{"compound": "2×1-reconstructed Si(100) with each dimer atom terminated by one H", "system": "reaction Si-H* + HfBr4 → Si-HfBr3* + HBr (ligand exchange on a hydrogen-ended surface), 1.18 nm² slab cell", "method": "transition-state theory on r2SCAN+rVV10", "remark": "not checked against measurements; the products lie above the transition state", "log10 of the rate coefficient in s⁻¹ for crossing the barrier out of the adsorbed state at 300 °C": -1.3, "log10 of the rate coefficient in s⁻¹ for crossing the barrier out of the adsorbed state at 400 °C": 0.9}
{"compound": "α-cristobalite SiO2(101) with 4.9 single silanols per nm²", "system": "reaction Zn-O-H* + HfCl4 → Zn-O-HfCl3* + HCl (next cycle's ligand exchange; following O-H* + ZnMe2 → O-ZnMe* + CH4 and then O-ZnMe* + H2O → O-Zn(OH)* + CH4; the grafted Zn is bonded to one O and one OH of the surface), 1.63 nm² cell", "method": "transition-state theory on HSE06-D3(BJ)//r2SCAN+rVV10", "remark": "r2SCAN+rVV10 missed its lab check on barriers; the products lie above the transition state", "log10 of the rate coefficient in s⁻¹ for crossing the barrier out of the adsorbed state at 100 °C": -3.7, "log10 of the rate coefficient in s⁻¹ for crossing the barrier out of the adsorbed state at 200 °C": -0.1, "log10 of the rate coefficient in s⁻¹ for crossing the barrier out of the adsorbed state at 300 °C": 2.3, "log10 of the rate coefficient in s⁻¹ for crossing the barrier out of the adsorbed state at 400 °C": 3.9}
{"compound": "Ge monolayer on Si(001)-(2×1), bare except at the reaction site", "system": "reaction GeH2* → GeH* + H* (decomposition of an adsorbed fragment; the group's H moves to a surface Ge atom that is two bonds from its site) bridging the two atoms of one dimer (Ge and Ge), 2.36 nm² slab cell", "method": "transition-state theory on rev-vdW-DF2//r2SCAN+rVV10", "remark": "r2SCAN+rVV10 missed its lab check on barriers; a lower path may exist; a state with two lone dangling bonds may have a lower, spin-polarized form", "log k (base 10, s⁻¹), 400 °C": 7.2, "log k (base 10, s⁻¹), 600 °C": 8.5, "log k (base 10, s⁻¹), 800 °C": 9.4, "log k (base 10, s⁻¹), 1000 °C": 10.0}